Computed values

Task: estimate the PBEsol result for Cr2Ti5N7 in C2/m, no. 12 (ordered, space group C2/m, 48% unlike pairs).
Answer: density 5.805 g/cm^3, mean nearest-neighbor separation 2.046 Å, a-axis lattice constant 9.703 Å, unit cell dimension b 2.961 Å, c 8.837 Å and β (conventional cell) 95.86 °

Q: What does PBEsol+SOC give for a two-dimensional structure of SnSiS2Se2 (under an in-plane biaxial strain of +1.2%) (remark: doubtful)?
A: The electron affinity (EA) is 5.64 eV.

Q: What does MACE-MPA-0 (machine-learned potential) give for Mg4SSe2Te in P3m1, no. 156?
A: The formation energy is -1.19 eV atom⁻¹.

Task: estimate the PBE result for wurtzite AlAs in P63mc (-3% biaxial strain in the (10-10) plane).
Answer: strain energy per atom 19.30 meV atom⁻¹ and average in-plane normal stress (+ tensile, − compressive) -4.465 GPa

Measurements on Al (Fm-3m) find a bulk modulus of 70 GPa (approximate).
Task: estimate the PBE result for hcp Al (starting from hexagonal close packing).
Answer: bulk modulus B 75 GPa

Q: What does PBEsol give for cubic perovskite AlLaO3 (+4.5% biaxial strain parallel to (111))?
A: The strain energy per atom is 58.36 meV atom⁻¹ and the average in-plane normal stress (+ tensile, − compressive) is 17.84 GPa.

Q: What does PBE give for AgIn in P3m1 (+1.6% uniaxial strain along [0001]) (remark: doubtful)?
A: The DOS near EF (about ±0.2 eV) is 0.333 states/eV per atom.

Q: What does PBEsol give for a sheet of GaTe (+1.5% biaxial strain in its plane)?
A: The mean nearest-neighbor separation is 2.561 Å, the z_max − z_min of the atomic positions is 4.933 Å, the smallest first-neighbour distance of gallium is 2.440 Å and the maximum distance from Ga to its first-shell neighbors is 2.682 Å.

Q: What does r2SCAN give for In3P2As in I-4m2, no. 119 (+1.6% biaxial strain parallel to (100))?
A: The theoretical energy gap is 0.44 eV.

Q: What does PBEsol give for Sn7C in Cm, no. 8?
A: The formation energy is 0.42 eV atom⁻¹.

Q: What does PBEsol give for InB2P2As in I-4m2, no. 119?
A: The formation energy is 0.04 eV atom⁻¹.

Task: estimate the PBE+D3(BJ) result for ordered SnSe0.75S1.25 in Cm, no. 8 (+2.25% biaxial strain parallel to (001)).
Answer: conduction-band effective mass 0.36 mₑ